Computed values

With r²SCAN, we obtain for Pt2NiAl3 (space group R3m) (-0.5% biaxial strain in the (11-20) plane) an average volume per atom of 16.4 A^3/atom.